BeO4ScY (Pnma), compare: mixture / RPBE against the same mixture / energy in RPBE above the mixture of its competing phases: 13 meV per atom
Li2NaP3Zn3 (R3m) / r2SCAN+rVV10 / density: 3.81 g/cm³ / energy above competing phases: 100 meV/atom / cohesive energy: 2.74 eV/atom
Be15Hf6Os8 (Fm-3m) / DFT-r2SCAN / density: 12.30 g/cm³ / energy above competing phases: 254 meV/atom / cohesive energy: 5.81 eV/atom / states at Fermi level: 0.65 per eV per atom
MnCl2 (manganese chloride) (P-3m1) / DFT-PBE / energy of formation: -1.08 eV/atom; vs experiment: MnCl2 (R-3m): formation enthalpy -482.4 kJ/mol (298 K)
ordered In0.5Al0.5P (Pna21) / DFT-r2SCAN / electronic permittivity by r2SCAN: 8.30
SrPb3F8 (Pm) / PBE0 / energy of formation: -2.81 eV/atom
BaIn2Te4 (Cccm) / r2SCAN+rVV10 / energy of formation: -0.96 eV/atom
CsKP2S6 (C2) / r2SCAN+rVV10 / volume: 27.1 Å³/atom
Pt7Pb (I4/mmm) / DFT-r2SCAN / bulk modulus: 225 GPa
O6Pa2V (C2/c) / r2SCAN+rVV10 / mean voltage with Li down to 0.05 V: 0.32 V / capacity for Li down to 0.05 V: 528 mAh/g / change of volume with Li down to 0.05 V: 84 %
Fe3IrSc2 (R-3m) / DFT-r2SCAN / largest atomic moment: 2.75 μB / magnetisation: 0.84 T / size of the spin polarisation at Fermi level: 29 % / lead of parallel spins over the best other order: 88 meV per magnetic atom
KMn2O6Y (P4/mmm) / DFT-r2SCAN / calculated least direct gap: 0.94 eV